Calculated properties

LDA (VWN) run on Pt3SnS8 [P-3m1] finished: computed smallest direct gap = 0.180 eV
PBE run on GeSiO4 [I41md], (110) surface, 4.3 Å film finished: computed smallest direct gap = 3.236 eV
LDA run on ordered InSe0.5S0.5 [R3m], two-dimensional crystal, 1 monolayer finished: computed smallest direct gap = 1.635 eV
HSE06@PBE run on anhydrous lithium hydroxide [P4/nmm], two-dimensional crystal, 2 monolayers finished: computed smallest direct gap = 5.561 eV
HSE06@PBE run on InBiSe3 [R3m], two-dimensional crystal, 1 monolayer finished: computed smallest direct gap = 2.063 eV
PBEsol run on Al4SiO8 [C2/m] finished: computed smallest direct gap = 4.545 eV; vs lab value: Al4SiO8 (mullite, Pbam): band gap = 7.7 eV (single crystal, 2:1-mullite)
rVV10 run on BAs [P63/mmc], sheet, 3 layers finished: computed smallest direct gap = 0.174 eV; vs lab value: bulk BAs (F-43m): smallest direct gap = 4.12 eV (298 K, ellipsometry)
PBE run on alpha-germanium(II) telluride(11-20) surface [R3m], film thickness 10.4 Å finished: computed smallest direct gap = 0.661 eV